Compound; Space group; Functional; Volume per atom [Å^3/atom]
tetragonal YScAg2; P4/mmm, tetragonal; PET-OMAD-S (machine-learned potential); 21